Calculated properties

[HSE06 + one-dimensional multiphonon theory] monoclinic HfO2 (P21/c), Al on Hf's site next to interstitial H, net spin 1 μB at charge +1 and 0 μB at charge 0 (remark: the same atoms are lower as another defect; the host also self-traps holes; from an extrapolated curve; such values missed their lab check badly, and real capture can be far faster): direct NMP hole capture cross section, 300 K, charge state 0 = 4.4e-16 cm², direct NMP hole capture cross section, 150 K, charge state 0 = 2.6e-16 cm², direct NMP hole capture cross section, 450 K, charge state 0 = 6e-16 cm², nonradiative hole capture coefficient at 300 K, direct multiphonon emission, for a centre initially in charge state 0 = 2.9e-09 cm³/s, E_a(σ_p) near 300 K, q = 0 before capture = 0.02 eV